According to DFT (PBEsol), a (010)-oriented surface of RbCo3O6 (rubidium cobalt oxide) (C2/m, #12) (8.4 Å thin film) has a magnetic moment of 0.4 μB per atom.
According to AM05, the neutral carbon interstitial in Sc2SeS (R3m, #160) (52 atoms per supercell) (remark: doubtful: the average over energy may be far from the value at the Fermi level itself, and can even change the other way) has a density of states N(E) averaged over approximately E_F ± 0.4 eV of 0.339 states/eV per atom.
At the PET-OMat-S (machine-learned potential) level, CaPdCuZn (R3m) shows a formation energy of -0.4 eV/atom.
According to MS0, the neutral aluminum vacancy (4-fold site) in MgZnAl4O8 (magnesium zinc aluminum oxide) (R3m, #160) (56-atom supercell, referenced to the pure elements) (remark: doubtful: it includes the strain energy of another functional's geometry) has a formation energy E_f of 9.8 eV.
At the r2SCAN+D3(BJ)-ATM level, the neutral gallium vacancy (site 4 of 4) in Ga8NP7 (R3, #146) (32-atom supercell, referenced to the pure elements) shows a formation energy E_f of 4.2 eV.
According to DFT (PBEsol), a (100)-oriented surface of In2AlAsSb2 (I-4m2, #119) (8.8 Å thin film) has a surface energy of 0.5 J/m2.
According to DFT (r2SCAN), ruthenium replacing silicon in hexagonal WSi2 (5.56% Ru substitution) has an a-axis lattice constant of 4.646 Å, a unit-cell parameter c of 6.510 Å, an average nearest-neighbor distance at the 10-coordinate dopant site of 2.617 Å and a volumetric strain based on volume per atom of 1.368 %.
At the DFT (PBEsol) level, LaRuCo2 intermetallic (R3m, #160) shows a formation energy of 0.0 eV/atom.
At the DFT (r2SCAN) level, a (11-20)-oriented surface of CoWP2 (cobalt tungsten phosphide) (P6_3/mmc, #194) (4.9 Å thin film) shows a surface energy of 2.3 J/m2.
At the DFT (r2SCAN) level, Sc3RuCoGa4 intermetallic (P-6, #174) shows an a-axis lattice constant of 7.228 Å, a unit-cell parameter c of 3.249 Å, a crystal density of 6.482 g/cm3, a mean nearest-neighbor separation of 2.612 Å and a mean Ga–neighbor distance (4 nearest neighbors) of 2.631 Å.
According to hybrid DFT (HSE06), a (11-20)-oriented surface of Hf2ZrNbN3 (hafnium zirconium niobium nitride) (R3m, #160) (7.9 Å thin film) (remark: doubtful: it includes the strain energy of another functional's geometry) has a surface energy of 2.3 J/m2.
According to rev-vdW-DF2, manganese replacing tantalum (site 1 of 2) in TiTaC2 (titanium tantalum carbide) (R-3m, #166) (25% Mn substitution) has a density of states N(E) averaged over approximately E_F ± 0.4 eV of 0.292 states/eV per atom, a spin polarisation near the Fermi level of -10.94 %, a net magnetic moment of the simulation cell (spin only) of 2.063 μB and a largest on-site spin moment of 2.060 μB.
According to r2SCAN+D3(BJ), an isolated sheet of MgBrAt (C2/m, #12) (1 monolayer) has an ionization potential of 6.0 eV.
According to hybrid DFT (HSE06), Sr2ScTiO6 (strontium scandium titanium oxide) (Fm-3m, #225) has a calculated band gap of 0.0 eV.
According to vdW-DF-cx, the (110) surface of Ir3Ni (P4/mmm) (3.8 Å film) has a work function φ of 5.4 eV.
According to PET-MAD-S 1.6 (machine-learned potential), Si8C2Sn5Ge (I-42m, #121) has a largest normal-mode wavenumber at the simulation cell's Brillouin-zone center of 462.6 cm^-1.
At the optPBE-vdW level, zinc replacing gallium in Fe2CoGaC (iron cobalt gallium carbide) (P2/m, #10) (1 out of 6) shows a density of states N(E) averaged over approximately E_F ± 0.4 eV of 1.000 states/eV per atom, a spin polarisation near the Fermi level of -34.37 %, a net magnetic moment of the simulation cell (spin only) of 13.81 μB and a largest on-site spin moment of 1.252 μB.
According to BEEF-vdW, a (100)-oriented surface of BaCaPt intermetallic (P4/nmm, #129) (11.8 Å thin film) has a work function φ of 2.8 eV.
At the DFT (r2SCAN) level, a neutral indium interstitial in La14InAl intermetallic (P4/mmm, #123) (32 atoms per supercell) shows a density of states N(E) averaged over approximately E_F ± 0.4 eV of 1.249 states/eV per atom.
At the DFT (r2SCAN) level, a (010)-oriented surface of HfPdSb (hafnium palladium antimonide) (Pnma, #62) (4.4 Å thin film) shows a work function φ of 4.2 eV.
According to MVS, the (100) surface of Sc2HfGe2 (P4/mbm) (14.2 Å film) has a calculated band gap of 0.0 eV.
At the WC level, a (100)-oriented surface of SrScSn intermetallic (P4/nmm, #129) (9.5 Å thin film) shows a work function φ of 2.9 eV.
At the PET-OMAD-S (machine-learned potential) level, Ba3Sr3Sn2Te8 (barium strontium tin telluride) (Pm, #6) shows an arithmetic mean of the Voigt and Reuss shear moduli of 16.74 GPa, an aggregate Young's modulus Y (VRH) of 42.72 GPa, a largest normal-mode wavenumber at the simulation cell's Brillouin-zone center of 138.1 cm^-1, an energy of mixing ΔE_mix (reference states: Ba3SnTe4 and Sr3SnTe4, both in space group Pmm2) of 15.83 meV atom⁻¹, a Hill-averaged Poisson ratio of 0.276 and a polycrystalline longitudinal sound velocity of 3.187 km s⁻¹.
At the DFT (r2SCAN) level, a (10-10) film of La3CoAl3Si2 (about 12 Å thick (on the ordered crystal's own axes)) shows a density of states N(E) averaged over approximately E_F ± 0.2 eV of 0.562 states/eV per atom.